With HSE06-D3(BJ)//r²SCAN+rVV10, we obtain for the etch step (*CH2)Si(CH3)3 + HF(g) + H2O(g) → *CH3 + H2O(g) + SiF(CH3)3(g) (HF breaking the last Si-C back bond, with H2O as the proton's relay) on α-cristobalite SiO2(101) with 4.9 single silanols per nm² (1.63 nm² cell) (remark: not checked against measurements) a total adsorption energy of the two co-adsorbed reactants (negative for exothermic adsorption) of -1.36 eV, an overall reaction energy (isolated reactants to isolated products) of -1.14 eV, an energy of the adsorbed products relative to the separated reactants of -1.93 eV and a ΔE for desorbing both volatile reaction products of 0.79 eV.
Calculations on the etch step (*N)2(*NH)SiF + HF(g) + HF(g) → (*N)2SiF2···*NH2 + HF(g) (HF adding across the Si-N back bond (to *NH), with a second HF as the proton's relay) on β-Si3N4(0001) with 6.0 NH2 and 6.0 NH per nm² (1.50 nm² cell) with RPBE//r²SCAN+rVV10 (remark: not checked against measurements; a proton is already shared or passed in the adsorbed state) yield a total adsorption energy of both molecules before reaction, negative if bound of -1.04 eV.
With HSE06-D3(BJ)//r²SCAN+rVV10, we obtain for the etch step (*NH)(*O)Si(OH)2 + H2O(g) + H2O(g) → (*O)Si(OH)3 + *NH2 + H2O(g) (H2O breaking the Si-N back bond, with a second H2O as the proton's relay; once the site has reacted with 1 H2O) on amorphous Si2N2O with 1.7 NH2, 3.4 OH and 3.4 NH per nm² (at the Si that starts bonded to O at 1.62, O at 1.63, O at 1.66 and N at 1.71 Å, whose 1.71 Å bond breaks, 1.18 nm² cell) (remark: not checked against measurements; one patch of a glass that a learned potential made; one site of one small amorphous model; the surface is metastable, as it has a lower form) a total adsorption energy of the two co-adsorbed reactants (negative for exothermic adsorption) of -1.52 eV.
Calculations on the etch step (*Si)(*SiH)2SiH + H2O(g) + NH3(g) → (*Si)(*SiH)2Si(OH) + H2(g) + NH3(g) (H2O replacing H, with NH3 as the proton's relay) on Si(110), with one H on each top Si atom (1.25 nm² cell) with HSE06-D3(BJ)//r²SCAN+rVV10 (remark: not checked against measurements) yield a total adsorption energy of the two co-adsorbed reactants (negative for exothermic adsorption) of -0.57 eV, an overall reaction energy (isolated reactants to isolated products) of -0.48 eV, an energy of the adsorbed products relative to the separated reactants of -0.59 eV and a ΔE for desorbing both volatile reaction products of 0.11 eV.